Computed values

| Formula | Case | Method | Remark | Gibbs free energy of association of the separated reactants into the reactant complex at 25 °C [kJ mol⁻¹] | Gibbs energy of the first transition state relative to the separated reactants (2 Si-O bonds form and H transfer, 25 °C) [kJ/mol] | Gibbs free energy of the intermediate (adduct) relative to the separated reactants at 25 °C [kJ mol⁻¹] | ΔG(separated reactants → TS2) for Si–H bond cleavage with transfer of H at 25 °C [kJ mol⁻¹] | Gibbs free energy of the product complex relative to the separated reactants at 25 °C [kJ mol⁻¹] |
|---|---|---|---|---|---|---|---|---|
| rupture of the Si–H bond on acid (H3O⁺) hydrolysis of SiF3-H in water | 3 extra explicit H2O, [etchant] = 1 M, associative pathway | r2SCAN-D4/SMD//B3LYP-D4 | this method missed its lab check; probably too high, as the hydronium must stay beside the bond | 33.4 | 84.6 | 61.2 | 88.3 | -50.6 |